First-principles data

According to r²SCAN+rVV10, BaSrZr2O6 (P-6m2, no. 187) (remark: doubtful: the cell and its end members may not have kept one structure) has an energy of mixing from BaZrO3 and SrZrO3 in the P63/mmc structure of 4.676 meV/atom.